compound, symmetry, case, theory, remark, "nearest-neighbour distance d_NN of Ru (neighbour: O), charge -2 [Å]", off-center displacement of Ru (charge state -2) [Å]
ZrSiO4, I41/amd, Ru on Zr's site, DFT (r2SCAN), this charge state isn't settled, 2.11, 0.48